First-principles data

ordered Ge0.375Si0.625 (Cm) was studied in DFT-PBEsol, where its E_f equals 0.0 eV/atom.
Within DFT-PBEsol, ordered Mo0.5W0.5O3 (P4mm) is found to have an E_f of -2.1 eV/atom.
Within DFT (LDA), NbTaSc2O8 (P2) is found to have an E_f of -3.7 eV/atom.
Within DFT-r2SCAN, GaAl3As3Sb (R3m) is found to have an E_f of -0.5 eV/atom.
Within DFT (LDA), Cs3HI2 (P4/mmm) is found to have an E_f of -1.2 eV/atom.
Within PET-MAD-S 1.6 (machine-learned potential), Ga2Sc2YN5 (I4mm) is found to have an E_f of -1.3 eV/atom.
LaSbRu2O6 (R32) was studied in DFT-PBE (remark: doubtful: it includes the strain energy of another functional's geometry), where its E_f equals -1.5 eV/atom.
Sr2HfSnO6 (P4/mbm) was studied in r2SCAN+rVV10 (remark: doubtful: it includes the strain energy of another functional's geometry), where its E_f equals -3.2 eV/atom.